{"formula": "amorphous Ga2O3 (a-Ga2O3)", "case": "O atom (bonded to 4 Ga; 1.89 Å from the defect) at interstitial H (charge +1; as a hydroxyl; nearest metals Ga at 2.3 Å, Ga at 2.4 Å, Ga at 2.5 Å, Ga at 2.7 Å and Ga at 3.1 Å)", "xc": "LAK on r2SCAN geometries", "remark": "such values missed their lab check; a learned potential made the glass", "quadrupole coupling C_Q of ¹⁷O [MHz]": 2.45}